Crystal & System & Theory & Remark & E$_b$(H) referenced to H interstitial 6.9 Å inside a-InGaZn$_4$O$_7$, bound > 0, E$_F$ = E$_V$ of a-InGaZn$_4$O$_7$ [eV] & E$_{bind}$ (> 0 if bound) relative to interstitial H 6.9 Å into amorphous InGaZn$_4$O$_7$, E$_F$ at mid-gap (a-InGaZn$_4$O$_7$) [eV] & E$_b$ (positive if bound) vs. interstitial H 6.9 Å into amorphous InGaZn$_4$O$_7$, E$_F$ at the conduction band minimum of amorphous InGaZn$_4$O$_7$ [eV] \\
\hline
complex of a Zn vacancy and added H near the a-Al$_2$O$_3$/a-InGaZn$_4$O$_7$ heterointerface & 2.4 Å into the amorphous InGaZn4O7 from interface 1 & r2SCAN & one site in one model; includes a wider rearrangement of the stack; not checked against measurements & 0.57 & 0.47 & 0.47 \\